{"compound": "HZO (HfZrO₄)", "space_group": "Pc", "system": "Ta_Hf–La_Hf complex, ordered phase of the alloy, minimum-energy defect configuration at each q", "method": "r2SCAN meta-GGA", "remark": "the spin is unsure; its two charges lie on unlike sites or axes; not checked against measurements", "(-1/-2) double acceptor level above the valence band [eV]": 4.28, "rate of change with pressure of E_T − E_V for the (-1/-2) level [meV/GPa]": 4, "pressure coefficient of E_C − ε(-1/-2) [meV/GPa]": 9}